DFT results

P6/mmm YB2(11-20) on Fd-3m ZnAl2O4(110) by r²SCAN+rVV10 → shortest distance across 1.48 Å, interface dipole -1.11 eV
R-3m Ti5Al2C3(0001) on I-42d MgGeAs2(100) by r²SCAN+rVV10 → shortest distance across 2.44 Å, interface dipole 0.832 eV
I4/mcm W5Si3 (101)/Ibam SiS2 (100) stack by r²SCAN+rVV10 → shortest distance across 2.37 Å, interface dipole -0.0253 eV
Pm-3m MgPd (111)/Pmn21 Cu2MgSiSe4 (010) stack by r²SCAN+rVV10 → shortest distance across 2.53 Å, interface dipole -0.202 eV
Fd-3m LiGa (100)/I-42m Cu2CdSiTe4 (001) stack by r²SCAN+rVV10 → shortest distance across 2.47 Å, interface dipole -0.412 eV
P63/mmc Co(0001) on P63/mmc BN(0001) by r²SCAN+rVV10 → shortest distance across 2.15 Å, interface dipole 1.53 eV
P63/mmc Nd (0001)/R-3m RbErO2 (0001) stack by r²SCAN+rVV10 → shortest distance across 4.32 Å, interface dipole 1.77 eV
Pm-3m MgAu (100)/I4/mcm Ba3SiO5 (001) stack by r²SCAN+rVV10 → shortest distance across 2.03 Å, interface dipole 3.53 eV
Fm-3m PaAs (100)/I4/mmm BaO2 (001) stack by r²SCAN+rVV10 → shortest distance across 1.85 Å, interface dipole -1.05 eV
Fm-3m Ag (100)/P213 FeSi (100) stack by r²SCAN+rVV10 → shortest distance across 2.45 Å, interface dipole -0.381 eV
P63/mmc Tb (0001)/P63/m Si3N4 (0001) stack, coincidence cell 2 by r²SCAN+rVV10 → shortest distance across 2.41 Å, interface dipole -1.64 eV
R-3m PtTe (0001)/F-43m BAs (111)B stack by r²SCAN+rVV10 → shortest distance across 2.12 Å, interface dipole -0.0998 eV
Fd-3m Si (111)/R-3m CaGa2As2 (10-14) stack, coincidence cell 2 by r²SCAN+rVV10 → shortest distance across 2.38 Å
P63/mmc Na3Sb (10-10)/P3221 SiO2 (10-10) stack by r²SCAN+rVV10 → shortest distance across 2.15 Å
P63/mmc AlTi4N3 (0001)/F-43m InP (110) stack by r²SCAN+rVV10 → shortest distance across 2.36 Å, interface dipole 0.585 eV
Pm-3m YPt3(100) on I-42d CuPN2(101) by r²SCAN+rVV10 → shortest distance across 2.13 Å, interface dipole -0.969 eV